Simulation summary

Formula, Space group, Method, Result
GaPtRhMn, "Pmmm, #47", r2SCAN, minimum manganese–platinum bond distance d_min 2.65 Å; minimum rhodium–gallium bond distance d_min 2.65 Å
Pd2RbS3, "R-3m, #166", r2SCAN, minimum palladium–sulfur bond distance d_min 2.35 Å; minimum rubidium–sulfur bond distance d_min 3.43 Å
Tl2NaKCl8, "I-4, #82", r2SCAN+rVV10, minimum thallium–chlorine bond distance d_min 2.46 Å; minimum sodium–chlorine bond distance d_min 2.94 Å; minimum potassium–chlorine bond distance d_min 3.07 Å
AgNa2Cs3F9, "P-3m1, #164", r2SCAN, minimum silver–fluorine bond distance d_min 2.02 Å; minimum sodium–fluorine bond distance d_min 2.20 Å; minimum cesium–fluorine bond distance d_min 2.98 Å
Zr2NbGe, P4/mmm, r2SCAN, minimum zirconium–germanium bond distance d_min 2.91 Å; minimum zirconium–niobium bond distance d_min 2.98 Å
GaScBr4, "C2/m, #12", r2SCAN+rVV10, minimum scandium–bromine bond distance d_min 2.58 Å; minimum gallium–bromine bond distance d_min 3.00 Å
PtAsBr, P42/mmc, r2SCAN+rVV10, minimum platinum–arsenic bond distance d_min 2.45 Å; minimum platinum–bromine bond distance d_min 2.61 Å
Nb4Ti3Ba2O18, "P21/c, #14", r2SCAN, minimum titanium–oxygen bond distance d_min 1.82 Å; minimum niobium–oxygen bond distance d_min 1.84 Å; minimum barium–oxygen bond distance d_min 2.82 Å
Ni15Cu4Zn, P4/mmm, r2SCAN, minimum nickel–copper bond distance d_min 2.47 Å; NN Ni–Ni separation 2.47 Å; minimum nickel–zinc bond distance d_min 2.48 Å
PdRu2La5, "I4/mcm, #140", r2SCAN, minimum lanthanum–ruthenium bond distance d_min 2.84 Å; minimum lanthanum–palladium bond distance d_min 3.34 Å
MnLiNa2As2, "Ibam, #72", r2SCAN, minimum manganese–arsenic bond distance d_min 2.51 Å; minimum lithium–arsenic bond distance d_min 2.64 Å; minimum sodium–arsenic bond distance d_min 3.02 Å
Ga4CuIr3Sr2, "P-4m2, #115", r2SCAN, minimum copper–gallium bond distance d_min 2.50 Å; minimum iridium–gallium bond distance d_min 2.50 Å; minimum strontium–iridium bond distance d_min 3.29 Å